DFT results

With HSE06@PBE, we obtain for the (110) surface of In2PAs in I-42d (8.5 Å film) a calculated minimum direct energy gap of 1.650 eV.

With DFT (PBEsol), we obtain for Co2Pd in Immm, #71 an a-axis lattice constant of 2.589 Å, a b-axis lattice constant of 3.494 Å, a length of lattice vector c of 7.920 Å, a crystal density of 10.40 g/cc, an average nearest-neighbor distance of 2.486 Å and a min. internuclear distance of 2.454 Å.

Calculations on the (010) surface of TiTa2NbO8 in Imm2 (10.3 Å film) with DFT (PBEsol) yield a γ_surf of 0.81 J m-2.

With DFT (PBE), we obtain for the (11-20) surface of ZnSnN2 in R3m (5.1 Å film) a γ_surf of 1.22 J m-2.